Computed values

[r²SCAN] Ga₉Cu₃₇Si₆ (101̄0) surface (P3): surface formation energy = 1.1 J m-2
[r²SCAN] CrAl₃S₆ (112̄3) surface (R3) (remark: may be polar): surface formation energy = 0.6 J m-2
[r²SCAN+rVV10] AgKSe (010) surface (Cmcm): surface formation energy = 0.4 J m-2
[r²SCAN] Ge3N4 (P31c), (10-10) surface: surface formation energy = 2.3 J m-2
[r²SCAN] Ir₂SrSb₂ (100) surface (P4/nmm): surface formation energy = 0.7 J m-2
[r²SCAN] AlB2-type NbB2 (P6/mmm), (11-22) surface: surface formation energy = 2.0 J m-2
[r²SCAN+rVV10] Au3BS3 (P-3m1), (0001) surface: surface formation energy = 0.1 J m-2
[r²SCAN+rVV10] Bi₈Ba₇O₂₄ (0001) surface (R32) (remark: perhaps lowered by a distortion): surface formation energy = 0.8 J m-2
[r²SCAN+rVV10] Ge3W4Te8I6 (P312), (10-13) surface (remark: perhaps lowered by a distortion): surface formation energy = 0.4 J m-2
[r²SCAN] In₂La₃Ca₃ (101̄1) surface (R3̄m): surface formation energy = 0.7 J m-2
[r²SCAN+D4] HfPt₄S₆ (111̄) surface (C2/m): surface formation energy = 0.7 J m-2
[r²SCAN+rVV10] Cs2CdGeTe4 (Pca21), (201) surface (remark: perhaps lowered by a distortion): surface formation energy = 0.3 J m-2